Calculated properties

Crystal  Symmetry  Functional  Result
Ti6C2ON3  C2/m  r2SCAN meta-GGA  cell volume per atom 9.8 Å3/atom
tetragonal CoNi9Ge2  #123  r2SCAN meta-GGA  second-order elastic constant C11 309 GPa; second-order elastic constant C12 166 GPa; second-order elastic constant C13 167 GPa; second-order elastic constant C33 302 GPa; second-order elastic constant C44 121 GPa; second-order elastic constant C66 126 GPa
hexagonal LaCuSn  #194  HSE06 hybrid DFT  theoretical bandgap 0.00 eV
orthorhombic IO2F (iodine dioxide fluoride)  #19  HSE06 hybrid DFT  theoretical minimum direct energy gap 4.31 eV; theoretical Eg^SOC 3.96 eV; theoretical minimum direct band gap with spin-orbit coupling 4.01 eV
orthorhombic TlBa2LaCu2O7  #25  r2SCAN+U  cell volume per atom 15.0 Å3/atom
monoclinic Sc2Ru4Ga3  #12  r2SCAN meta-GGA  K0 164 GPa
tetragonal CaIrIn5  #123  r2SCAN meta-GGA  reflectance at 450 nm 62 %; reflectance at 550 nm 61 %; reflectance at 633 nm 64 %; reflectance at 650 nm 64 %
monoclinic Sc8Ni2In  #12  r2SCAN meta-GGA  resistivity–mean free path product along the worst axis 52.5 ×10⁻¹⁶ Ω m²; degree of spin polarization of the current -10 %